Calculated properties

formula & case & theory & remark & log k (base 10, k in s⁻¹) for the surface reaction from the adsorbed state at 250 °C \\
\hline
aminated monoclinic HfO2(001) with 3.8 × 10¹⁴ cm⁻² bridging NH2 and 3.8 × 10¹⁴ cm⁻² bridging OH & reaction N-H* + MoCl5 → N-MoCl4* + HCl, 1.06 nm² cell, gas at 10 Pa & transition-state theory on rev-vdW-DF2//r²SCAN+rVV10 & this method missed its lab check on sticking probabilities; other bonds change too; the adsorbed molecule has a nearly broken bond; the slab has a lower form; with estimated vibrations & 4.4 \\